DFT (r2SCAN) run on Li6UO6 [R-3m] finished: single-axis rms displacement u_rms (Li, 0 K) = 0.081 Å, single-axis rms displacement u_rms (U, 0 K) = 0.026 Å, single-axis rms displacement u_rms (O, 0 K) = 0.058 Å